{"formula": "monoclinic gallium sesquioxide", "sg": "C2/m, No. 12", "case": "prototype: β-Ga2O3, cell: b < c < a, beta = 104°, uniaxial strain ⊥ (010), lateral cell vectors fixed", "xc": "r2SCAN", "small-strain longitudinal modulus [GPa]": 354}